Calculated properties

We ran r²SCAN on LaCuON (P4/nmm) and found that its main component Vzz of the EFG tensor at La is -3.17 ×10²¹ V/m², its asymmetry parameter η of the La EFG tensor is 0.00, its magnitude of e²qQ/h at the La site is 15.8 MHz, its highest zero-field quadrupole resonance frequency of the La nuclei is 3.38 MHz, its main component Vzz of the EFG tensor at Cu is 3.12 ×10²¹ V/m² and its asymmetry parameter η of the Cu EFG tensor is 0.00.